Relaxed structures from a DFT study of Pt on Rh's site at the 1/2⟨110⟩ edge dislocation in Rh (Fm-3m)

They can include metastable forms and reference structures, such as a clean host or a free molecule. Learned potentials proposed many of the starting structures, and made any amorphous part.

The defect in the dipole's cell (PtRh743), relaxed in PBEsol with the first 502 atoms held:
744
Lattice="41.6992 0 0 0.0692 26.1953 2.3156 0 0 9.2623" pbc="T T T"
Rh 36.153 1.019 0.745
Rh 38.925 1.153 0.724
Rh 0.006 1.285 0.7
Rh 11.214 1.309 0.691
Rh 2.791 1.379 0.671
Rh 5.601 1.407 0.656
Rh 8.422 1.389 0.664
Rh 22.491 7.32 0.716
Rh 25.157 7.276 0.715
Rh 27.825 7.275 0.715
Rh 30.493 7.317 0.715
Rh 19.832 7.403 0.717
Rh 33.156 7.396 0.716
Rh 17.188 7.516 0.725
Rh 35.806 7.503 0.72
Rh 38.43 7.634 0.739
Rh 30.628 0.792 0.788
Rh 33.389 0.894 0.767
Rh 14.578 7.658 0.751
Rh 12.017 7.824 0.811
Rh 41.007 7.792 0.788
Rh 1.848 7.905 0.868
Rh 4.384 7.889 0.949
Rh 9.481 7.899 0.9
Rh 6.939 7.875 0.963
Rh 7.033 3.547 1.344
Rh 12.718 3.399 1.441
Rh 1.308 3.503 1.411
Rh 9.903 3.521 1.391
Rh 4.162 3.551 1.354
Rh 29.216 2.93 1.529
Rh 31.953 3.004 1.519
Rh 34.696 3.109 1.502
Rh 37.447 3.234 1.481
Rh 15.493 3.253 1.474
Rh 40.213 3.371 1.452
Rh 21.224 9.548 1.485
Rh 23.859 9.484 1.477
Rh 26.498 9.463 1.474
Rh 29.138 9.481 1.477
Rh 31.776 9.541 1.483
Rh 18.597 9.649 1.496
Rh 34.407 9.638 1.492
Rh 15.987 9.783 1.515
Rh 37.022 9.764 1.509
Rh 13.395 9.936 1.548
Rh 39.62 9.91 1.537
Rh 34.248 16.243 1.51
Rh 36.844 16.389 1.54
Rh 0.509 10.043 1.577
Rh 3.093 10.103 1.615
Rh 5.663 10.103 1.632
Rh 8.229 10.099 1.623
Rh 10.809 10.058 1.59
Rh 39.457 16.518 1.558
Rh 0.388 16.619 1.567
Rh 10.941 16.633 1.568
Rh 3.026 16.684 1.574
Rh 5.665 16.708 1.577
Rh 8.304 16.691 1.575
Rh 5.607 5.671 1.94
Rh 2.731 5.662 2.002
Rh 8.459 5.662 1.965
Rh 11.401 5.601 2.108
Rh 16.992 5.339 2.244
Rh 35.967 5.327 2.25
Rh 14.24 5.472 2.208
Rh 38.702 5.452 2.223
Rh 41.498 5.583 2.156
Rh 30.432 11.698 2.241
Rh 7.062 25.436 2.25
Rh 22.426 5.138 2.272
Rh 25.132 5.09 2.277
Rh 27.836 5.09 2.277
Rh 30.541 5.136 2.273
Rh 19.714 5.225 2.262
Rh 33.25 5.219 2.264
Rh 33.052 11.78 2.257
Rh 35.662 11.901 2.276
Rh 38.263 12.043 2.299
Rh 14.754 12.065 2.305
Rh 12.157 12.201 2.336
Rh 40.862 12.181 2.328
Rh 32.866 18.359 2.256
Rh 35.438 18.519 2.309
Rh 38.056 18.652 2.33
Rh 1.667 18.846 2.336
Rh 40.704 18.763 2.335
Rh 4.334 18.893 2.336
Rh 7.002 18.897 2.336
Rh 9.669 18.858 2.336
Rh 34.92 25 2.33
Rh 37.693 25.135 2.309
Rh 40.458 25.262 2.287
Rh 1.52 25.368 2.266
Rh 4.286 25.429 2.251
Rh 9.834 25.385 2.261
Rh 1.765 12.274 2.36
Rh 4.365 12.309 2.383
Rh 6.959 12.308 2.386
Rh 9.555 12.281 2.368
Rh 32.139 24.871 2.355
Rh 37.538 1.086 3.05
Rh 12.607 1.247 3.021
Rh 40.314 1.221 3.028
Rh 1.398 1.339 3
Rh 4.191 1.401 2.976
Rh 7.014 1.404 2.972
Rh 9.82 1.358 2.991
Rh 23.824 7.293 3.031
Rh 26.491 7.27 3.03
Rh 29.16 7.291 3.031
Rh 21.16 7.357 3.032
Rh 31.826 7.352 3.031
Rh 34.484 7.447 3.033
Rh 18.507 7.456 3.035
Rh 15.878 7.583 3.05
Rh 37.122 7.566 3.042
Rh 31.704 13.924 3.019
Rh 34.305 14.039 3.05
Rh 32.009 0.839 3.093
Rh 34.77 0.955 3.071
Rh 13.291 7.742 3.093
Rh 39.725 7.71 3.074
Rh 0.58 7.864 3.14
Rh 36.904 14.182 3.078
Rh 39.507 14.319 3.099
Rh 0.423 14.427 3.116
Rh 10.9 14.44 3.12
Rh 3.044 14.491 3.131
Rh 5.663 14.512 3.139
Rh 8.281 14.496 3.134
Rh 36.52 20.767 3.131
Rh 39.245 20.887 3.111
Rh 0.26 20.987 3.099
Rh 11.084 21.003 3.098
Rh 2.967 21.057 3.092
Rh 5.671 21.086 3.089
Rh 8.376 21.067 3.091
Rh 3.115 7.908 3.229
Rh 10.748 7.88 3.169
Rh 33.753 20.635 3.176
Rh 5.66 7.875 3.282
Rh 8.213 7.888 3.255
Rh 2.727 3.541 3.696
Rh 5.598 3.55 3.658
Rh 8.47 3.543 3.677
Rh 11.318 3.47 3.736
Rh 30.584 2.962 3.841
Rh 33.324 3.054 3.827
Rh 36.07 3.17 3.808
Rh 14.108 3.325 3.774
Rh 38.828 3.302 3.783
Rh 41.604 3.441 3.75
Rh 22.541 9.511 3.796
Rh 25.179 9.468 3.791
Rh 27.818 9.467 3.79
Rh 30.457 9.506 3.795
Rh 19.909 9.594 3.805
Rh 33.093 9.586 3.803
Rh 17.29 9.713 3.82
Rh 35.717 9.698 3.815
Rh 38.323 9.835 3.837
Rh 14.689 9.859 3.846
Rh 32.954 16.171 3.806
Rh 35.545 16.317 3.842
Rh 1.567 23.199 3.843
Rh 9.782 23.215 3.841
Rh 4.304 23.256 3.836
Rh 7.043 23.263 3.835
Rh 12.102 10.006 3.884
Rh 40.914 9.983 3.872
Rh 1.802 10.084 3.913
Rh 4.38 10.106 3.942
Rh 6.945 10.101 3.946
Rh 9.517 10.087 3.924
Rh 38.149 16.457 3.866
Rh 40.77 16.573 3.879
Rh 1.706 16.656 3.886
Rh 4.346 16.701 3.892
Rh 6.985 16.704 3.892
Rh 9.623 16.667 3.887
Rh 35.018 22.852 3.903
Rh 37.778 22.985 3.877
Rh 40.526 23.104 3.858
Rh 9.921 5.642 4.338
Rh 4.181 5.672 4.271
Rh 7.027 5.668 4.258
Rh 1.252 5.631 4.398
Rh 15.623 5.404 4.545
Rh 12.839 5.542 4.488
Rh 40.089 5.519 4.515
Rh 23.779 5.109 4.591
Rh 26.484 5.084 4.593
Rh 29.188 5.107 4.591
Rh 21.071 5.178 4.583
Rh 31.895 5.173 4.585
Rh 18.355 5.279 4.57
Rh 34.607 5.27 4.573
Rh 37.33 5.388 4.554
Rh 29.122 11.675 4.55
Rh 31.743 11.733 4.564
Rh 34.359 11.836 4.581
Rh 36.964 11.971 4.602
Rh 13.456 12.138 4.636
Rh 39.562 12.115 4.629
Rh 34.145 18.441 4.602
Rh 36.742 18.589 4.638
Rh 39.378 18.711 4.65
Rh 36.308 25.068 4.635
Rh 39.076 25.2 4.614
Rh 0.14 25.319 4.592
Rh 11.216 25.34 4.587
Rh 2.901 25.405 4.573
Rh 5.673 25.44 4.565
Rh 8.449 25.417 4.569
Rh 0.464 12.235 4.659
Rh 10.856 12.248 4.668
Rh 3.066 12.298 4.689
Rh 5.662 12.311 4.703
Rh 8.256 12.3 4.695
Rh 0.334 18.808 4.651
Rh 11.001 18.823 4.651
Rh 3 18.874 4.652
Rh 5.669 18.9 4.652
Rh 8.336 18.883 4.652
Rh 33.53 24.933 4.658
Rh 0.006 1.285 5.331
Rh 11.214 1.309 5.322
Rh 2.791 1.379 5.302
Rh 5.601 1.407 5.287
Rh 8.422 1.389 5.295
Rh 22.491 7.32 5.347
Rh 25.157 7.276 5.346
Rh 27.825 7.275 5.346
Rh 30.493 7.317 5.347
Rh 19.832 7.403 5.348
Rh 33.156 7.396 5.347
Rh 30.628 0.792 5.419
Rh 33.389 0.894 5.398
Rh 36.153 1.019 5.376
Rh 38.925 1.153 5.355
Rh 17.188 7.516 5.356
Rh 35.806 7.503 5.351
Rh 38.43 7.634 5.37
Rh 14.578 7.658 5.382
Rh 12.017 7.824 5.443
Rh 41.007 7.792 5.419
Rh 33.005 13.975 5.351
Rh 35.604 14.11 5.38
Rh 38.204 14.253 5.405
Rh 12.208 14.394 5.427
Rh 40.813 14.378 5.423
Rh 1.733 14.465 5.44
Rh 9.59 14.474 5.443
Rh 37.885 20.829 5.435
Rh 40.603 20.94 5.42
Rh 1.614 21.026 5.41
Rh 9.729 21.04 5.409
Rh 4.32 21.077 5.406
Rh 7.023 21.083 5.405
Rh 1.848 7.905 5.5
Rh 9.481 7.899 5.531
Rh 4.354 14.506 5.452
Rh 6.972 14.509 5.454
Rh 35.145 20.702 5.464
Rh 4.384 7.889 5.58
Rh 6.939 7.875 5.594
Rh 1.308 3.503 6.042
Rh 7.033 3.547 5.975
Rh 9.903 3.521 6.022
Rh 4.162 3.551 5.985
Rh 34.696 3.109 6.133
Rh 37.447 3.234 6.112
Rh 15.493 3.252 6.105
Rh 12.718 3.399 6.072
Rh 40.213 3.371 6.083
Rh 21.224 9.548 6.116
Rh 23.859 9.484 6.108
Rh 26.498 9.463 6.105
Rh 29.138 9.481 6.108
Rh 31.776 9.541 6.114
Rh 18.597 9.649 6.127
Rh 34.407 9.638 6.123
Rh 15.987 9.783 6.147
Rh 37.022 9.764 6.14
Rh 34.248 16.243 6.141
Rh 5.673 23.266 6.15
Rh 29.216 2.93 6.161
Rh 31.953 3.004 6.15
Rh 13.395 9.936 6.179
Rh 39.62 9.91 6.169
Rh 0.509 10.043 6.208
Rh 3.093 10.103 6.246
Rh 10.809 10.058 6.221
Rh 36.844 16.389 6.171
Rh 39.457 16.518 6.189
Rh 0.388 16.619 6.198
Rh 10.941 16.633 6.199
Rh 3.026 16.684 6.205
Rh 5.665 16.708 6.208
Rh 8.304 16.691 6.206
Rh 33.633 22.782 6.235
Rh 36.4 22.92 6.205
Rh 39.153 23.047 6.183
Rh 0.198 23.155 6.166
Rh 2.935 23.233 6.154
Rh 8.413 23.245 6.153
Rh 11.152 23.174 6.163
Rh 5.663 10.103 6.263
Rh 8.229 10.099 6.254
Rh 2.731 5.662 6.633
Rh 5.607 5.671 6.571
Rh 8.459 5.662 6.597
Rh 11.401 5.601 6.739
Rh 14.24 5.472 6.839
Rh 41.498 5.583 6.787
Rh 22.426 5.138 6.903
Rh 25.132 5.09 6.908
Rh 27.836 5.09 6.908
Rh 30.541 5.136 6.904
Rh 19.714 5.225 6.893
Rh 33.25 5.219 6.895
Rh 16.992 5.339 6.875
Rh 35.967 5.327 6.881
Rh 38.702 5.452 6.854
Rh 30.432 11.698 6.872
Rh 33.052 11.78 6.888
Rh 35.662 11.901 6.907
Rh 38.263 12.043 6.93
Rh 14.754 12.065 6.936
Rh 32.866 18.359 6.887
Rh 35.438 18.519 6.94
Rh 37.693 25.135 6.94
Rh 40.458 25.262 6.919
Rh 1.52 25.368 6.897
Rh 4.286 25.429 6.883
Rh 7.062 25.436 6.881
Rh 9.834 25.385 6.892
Rh 12.157 12.201 6.967
Rh 40.862 12.181 6.959
Rh 1.765 12.274 6.991
Rh 4.365 12.309 7.014
Rh 6.959 12.308 7.017
Rh 9.555 12.281 6.999
Rh 38.056 18.652 6.961
Rh 1.667 18.846 6.967
Rh 40.704 18.763 6.967
Rh 4.334 18.893 6.967
Rh 7.002 18.897 6.967
Rh 9.669 18.858 6.967
Rh 32.139 24.871 6.986
Rh 34.92 25 6.961
Rh 1.398 1.339 7.631
Rh 4.191 1.401 7.607
Rh 7.014 1.404 7.603
Rh 9.82 1.358 7.622
Rh 31.704 13.924 7.65
Rh 32.009 0.839 7.724
Rh 34.77 0.955 7.702
Rh 37.538 1.086 7.681
Rh 12.607 1.247 7.652
Rh 40.314 1.221 7.659
Rh 23.824 7.293 7.662
Rh 26.491 7.27 7.661
Rh 29.16 7.291 7.662
Rh 21.16 7.357 7.663
Rh 31.826 7.352 7.662
Rh 34.484 7.447 7.663
Rh 18.507 7.456 7.666
Rh 15.878 7.583 7.681
Rh 37.122 7.566 7.673
Rh 13.291 7.742 7.723
Rh 39.725 7.71 7.705
Rh 34.305 14.039 7.682
Rh 36.904 14.182 7.709
Rh 39.507 14.319 7.73
Rh 0.423 14.427 7.747
Rh 39.245 20.887 7.742
Rh 0.26 20.987 7.73
Rh 11.084 21.003 7.729
Rh 2.967 21.057 7.723
Rh 5.671 21.086 7.721
Rh 8.376 21.067 7.722
Rh 0.58 7.864 7.771
Rh 10.748 7.88 7.8
Rh 10.9 14.44 7.751
Rh 3.044 14.491 7.762
Rh 5.663 14.512 7.77
Rh 8.281 14.496 7.765
Rh 33.753 20.635 7.808
Rh 36.52 20.767 7.763
Rh 3.115 7.909 7.86
Rh 5.66 7.875 7.913
Rh 8.213 7.888 7.885
Rh 2.727 3.541 8.327
Rh 5.598 3.55 8.288
Rh 8.47 3.543 8.308
Rh 36.07 3.17 8.439
Rh 14.108 3.325 8.405
Rh 38.828 3.302 8.414
Rh 41.604 3.441 8.381
Rh 11.318 3.469 8.366
Rh 22.541 9.511 8.427
Rh 25.179 9.468 8.421
Rh 27.818 9.467 8.421
Rh 30.457 9.506 8.426
Rh 19.909 9.594 8.436
Rh 33.093 9.586 8.434
Rh 35.717 9.698 8.446
Rh 32.954 16.171 8.437
Rh 30.584 2.962 8.472
Rh 33.324 3.054 8.457
Rh 17.29 9.713 8.451
Rh 38.323 9.835 8.468
Rh 14.689 9.859 8.477
Rh 12.102 10.006 8.515
Rh 40.914 9.983 8.503
Rh 1.802 10.084 8.544
Rh 35.545 16.317 8.473
Rh 38.149 16.457 8.497
Rh 40.77 16.573 8.51
Rh 1.706 16.656 8.517
Rh 4.346 16.701 8.523
Rh 6.985 16.704 8.523
Rh 9.623 16.667 8.518
Rh 35.018 22.852 8.534
Rh 37.778 22.985 8.508
Rh 40.526 23.104 8.489
Rh 1.567 23.199 8.474
Rh 9.782 23.215 8.472
Rh 4.304 23.256 8.467
Rh 7.043 23.263 8.466
Rh 4.38 10.106 8.573
Rh 6.945 10.101 8.577
Rh 9.517 10.087 8.555
Rh 4.181 5.672 8.902
Rh 7.027 5.668 8.889
Rh 1.251 5.631 9.029
Rh 9.921 5.642 8.969
Rh 12.839 5.542 9.119
Rh 40.089 5.519 9.145
Rh 23.779 5.109 9.221
Rh 26.484 5.084 9.224
Rh 29.188 5.107 9.222
Rh 21.071 5.178 9.214
Rh 31.895 5.173 9.216
Rh 18.355 5.279 9.201
Rh 34.607 5.27 9.204
Rh 15.623 5.404 9.176
Rh 37.33 5.388 9.185
Rh 29.122 11.675 9.181
Rh 31.743 11.733 9.195
Rh 34.359 11.836 9.212
Rh 36.964 11.971 9.233
Rh 34.145 18.441 9.233
Rh 39.076 25.2 9.245
Rh 0.14 25.319 9.223
Rh 11.216 25.34 9.218
Rh 2.901 25.405 9.204
Rh 5.673 25.44 9.196
Rh 8.449 25.417 9.2
Rh 13.456 12.138 9.266
Rh 39.562 12.115 9.259
Rh 0.464 12.235 9.29
Rh 10.856 12.248 9.299
Rh 3.066 12.298 9.32
Rh 5.662 12.311 9.334
Rh 8.256 12.3 9.326
Rh 36.742 18.589 9.269
Rh 39.378 18.711 9.28
Rh 0.334 18.808 9.282
Rh 11.001 18.823 9.282
Rh 3 18.874 9.282
Rh 5.669 18.9 9.283
Rh 8.336 18.883 9.282
Rh 33.53 24.933 9.288
Rh 36.308 25.068 9.266
Rh 33.005 13.975 9.982
Rh 35.604 14.11 10.011
Rh 38.204 14.253 10.035
Rh 1.614 21.026 10.041
Rh 9.729 21.04 10.04
Rh 4.32 21.078 10.036
Rh 7.023 21.083 10.036
Rh 12.208 14.394 10.057
Rh 40.813 14.378 10.054
Rh 1.733 14.465 10.071
Rh 4.354 14.506 10.083
Rh 6.972 14.509 10.085
Rh 9.59 14.474 10.074
Rh 35.145 20.702 10.095
Rh 37.885 20.829 10.066
Rh 40.603 20.94 10.051
Rh 36.4 22.92 10.836
Rh 39.153 23.047 10.813
Rh 0.198 23.155 10.796
Rh 2.935 23.233 10.785
Rh 8.413 23.245 10.784
Rh 11.152 23.174 10.794
Rh 5.673 23.266 10.781
Rh 33.633 22.782 10.866
Rh 16.777 1.036 0.741
Rh 13.999 1.177 0.718
Rh 25.083 0.738 0.798
Rh 27.861 0.737 0.799
Rh 22.313 0.795 0.784
Rh 19.547 0.904 0.763
Rh 23.946 16.066 1.433
Rh 26.513 16.065 1.421
Rh 29.08 16.065 1.434
Rh 23.738 2.931 1.527
Rh 26.478 2.903 1.531
Rh 20.998 3.008 1.516
Rh 18.251 3.12 1.498
Rh 21.363 16.119 1.469
Rh 31.662 16.115 1.469
Rh 18.779 16.257 1.51
Rh 16.183 16.407 1.54
Rh 13.57 16.535 1.558
Rh 25.242 18.288 2.094
Rh 27.793 18.284 2.097
Rh 22.576 11.702 2.243
Rh 25.195 11.662 2.23
Rh 27.813 11.661 2.23
Rh 22.708 18.249 2.165
Rh 30.33 18.261 2.172
Rh 19.958 11.789 2.259
Rh 17.351 11.916 2.279
Rh 20.167 18.369 2.255
Rh 17.595 18.534 2.307
Rh 14.977 18.67 2.328
Rh 12.331 18.779 2.334
Rh 18.139 25.016 2.326
Rh 15.363 25.156 2.304
Rh 12.597 25.285 2.282
Rh 23.718 24.786 2.379
Rh 26.539 24.764 2.392
Rh 29.353 24.784 2.382
Rh 20.925 24.88 2.351
Rh 15.389 1.106 3.046
Rh 21.313 13.93 3.02
Rh 23.914 13.87 2.991
Rh 26.508 13.857 2.98
Rh 29.103 13.868 2.991
Rh 26.471 0.729 3.115
Rh 20.93 0.845 3.09
Rh 23.696 0.759 3.109
Rh 29.246 0.758 3.111
Rh 18.163 0.968 3.067
Rh 18.714 14.051 3.052
Rh 16.118 14.201 3.08
Rh 13.515 14.338 3.102
Rh 16.519 20.785 3.13
Rh 13.796 20.906 3.109
Rh 19.265 20.646 3.17
Pt 22.167 20.539 3.303
Rh 30.87 20.53 3.306
Rh 25.129 20.499 3.42
Rh 27.953 20.499 3.416
Rh 25.23 16.065 3.74
Rh 27.795 16.063 3.739
Rh 25.108 2.911 3.846
Rh 27.847 2.911 3.847
Rh 22.369 2.965 3.838
Rh 19.626 3.061 3.823
Rh 16.873 3.185 3.803
Rh 22.656 16.082 3.765
Rh 30.369 16.079 3.765
Rh 20.07 16.179 3.806
Rh 17.482 16.333 3.842
Rh 14.879 16.474 3.866
Rh 12.257 16.589 3.879
Rh 20.8 22.735 3.94
Rh 32.239 22.713 3.937
Rh 18.027 22.87 3.901
Rh 15.269 23.005 3.874
Rh 12.522 23.124 3.855
Rh 23.683 22.641 3.999
Rh 26.54 22.624 4.023
Rh 29.408 22.625 3.993
Rh 23.97 18.269 4.442
Rh 26.517 18.292 4.403
Rh 29.064 18.265 4.444
Rh 26.504 11.657 4.544
Rh 21.434 18.287 4.539
Rh 31.597 18.293 4.532
Rh 21.266 11.74 4.566
Rh 23.886 11.677 4.551
Rh 18.653 11.848 4.584
Rh 16.052 11.989 4.607
Rh 18.886 18.454 4.601
Rh 16.29 18.605 4.637
Rh 13.656 18.728 4.648
Rh 16.749 25.087 4.631
Rh 13.979 25.223 4.609
Rh 22.32 24.822 4.681
Rh 25.124 24.768 4.705
Rh 27.952 24.768 4.706
Rh 30.748 24.82 4.685
Rh 19.532 24.945 4.654
Rh 13.998 1.177 5.349
Rh 22.614 13.894 5.32
Rh 25.212 13.86 5.299
Rh 27.805 13.859 5.298
Rh 30.403 13.889 5.319
Rh 25.083 0.737 5.429
Rh 27.86 0.737 5.43
Rh 22.312 0.795 5.416
Rh 19.548 0.903 5.394
Rh 16.777 1.036 5.372
Rh 20.012 13.984 5.352
Rh 17.416 14.126 5.383
Rh 14.818 14.273 5.407
Rh 15.155 20.847 5.433
Rh 12.438 20.958 5.418
Rh 32.338 20.574 5.541
Rh 17.895 20.718 5.464
Rh 20.694 20.581 5.553
Rh 23.678 20.505 5.709
Rh 26.535 20.498 5.744
Rh 29.398 20.504 5.695
Rh 20.998 3.008 6.147
Rh 18.252 3.12 6.129
Rh 21.363 16.121 6.102
Rh 23.945 16.068 6.065
Rh 26.512 16.064 6.052
Rh 29.08 16.065 6.065
Rh 31.662 16.115 6.101
Rh 18.777 16.255 6.141
Rh 23.738 2.931 6.158
Rh 26.477 2.903 6.162
Rh 16.182 16.406 6.171
Rh 13.57 16.535 6.189
Rh 19.416 22.795 6.233
Rh 16.647 22.939 6.202
Rh 13.894 23.067 6.18
Rh 25.103 22.623 6.332
Rh 27.975 22.62 6.331
Rh 22.228 22.655 6.274
Rh 30.833 22.655 6.277
Rh 25.24 18.287 6.728
Rh 27.793 18.283 6.729
Rh 22.701 18.268 6.803
Rh 30.33 18.261 6.803
Rh 22.576 11.703 6.874
Rh 25.195 11.662 6.861
Rh 27.813 11.661 6.861
Rh 19.958 11.789 6.891
Rh 17.351 11.916 6.91
Rh 20.164 18.366 6.887
Rh 17.594 18.533 6.938
Rh 15.364 25.156 6.936
Rh 12.597 25.285 6.913
Rh 14.976 18.669 6.959
Rh 12.33 18.779 6.965
Rh 23.717 24.785 7.011
Rh 26.54 24.764 7.025
Rh 29.354 24.785 7.013
Rh 20.928 24.878 6.981
Rh 18.14 25.016 6.958
Rh 23.914 13.872 7.622
Rh 26.508 13.857 7.611
Rh 29.103 13.868 7.622
Rh 26.472 0.73 7.746
Rh 20.93 0.845 7.72
Rh 23.696 0.759 7.739
Rh 29.246 0.758 7.742
Rh 18.163 0.968 7.698
Rh 15.389 1.106 7.676
Rh 21.313 13.931 7.651
Rh 18.714 14.051 7.684
Rh 16.118 14.201 7.711
Rh 13.515 14.338 7.733
Rh 13.796 20.906 7.74
Rh 19.29 20.648 7.806
Rh 16.519 20.785 7.76
Rh 22.186 20.537 7.946
Rh 30.873 20.53 7.936
Rh 25.105 20.501 8.048
Rh 27.958 20.497 8.046
Rh 16.874 3.185 8.433
Rh 22.656 16.085 8.397
Rh 25.23 16.065 8.371
Rh 27.795 16.063 8.37
Rh 30.37 16.079 8.396
Rh 20.071 16.181 8.438
Rh 25.108 2.91 8.477
Rh 27.846 2.91 8.477
Rh 22.369 2.964 8.469
Rh 19.626 3.061 8.454
Rh 17.482 16.333 8.474
Rh 14.879 16.475 8.497
Rh 12.257 16.589 8.51
Rh 18.03 22.868 8.531
Rh 15.269 23.005 8.505
Rh 12.522 23.124 8.486
Rh 23.659 22.628 8.622
Rh 29.409 22.625 8.623
Rh 20.816 22.721 8.563
Rh 32.239 22.713 8.568
Rh 26.538 22.62 8.652
Rh 26.517 18.293 9.032
Rh 23.969 18.271 9.073
Rh 29.063 18.264 9.075
Rh 21.266 11.739 9.198
Rh 23.886 11.677 9.182
Rh 26.504 11.656 9.175
Rh 18.653 11.848 9.215
Rh 16.052 11.99 9.238
Rh 21.435 18.3 9.161
Rh 31.597 18.293 9.163
Rh 18.887 18.454 9.232
Rh 13.979 25.223 9.24
Rh 16.29 18.605 9.267
Rh 13.656 18.728 9.279
Rh 22.321 24.822 9.314
Rh 25.125 24.767 9.335
Rh 27.95 24.766 9.336
Rh 30.748 24.82 9.316
Rh 19.533 24.944 9.283
Rh 16.751 25.086 9.262
Rh 25.212 13.86 9.929
Rh 27.805 13.859 9.929
Rh 22.614 13.893 9.951
Rh 30.403 13.889 9.95
Rh 20.013 13.983 9.983
Rh 17.417 14.127 10.014
Rh 14.818 14.272 10.038
Rh 12.438 20.958 10.049
Rh 17.891 20.718 10.09
Rh 15.154 20.848 10.064
Rh 20.687 20.582 10.161
Rh 32.337 20.574 10.172
Rh 23.681 20.51 10.326
Rh 29.398 20.504 10.326
Rh 26.532 20.499 10.368
Rh 16.648 22.939 10.833
Rh 13.894 23.068 10.811
Rh 22.227 22.67 10.896
Rh 30.833 22.655 10.909
Rh 19.416 22.797 10.861
Rh 25.103 22.624 10.961
Rh 27.973 22.619 10.961
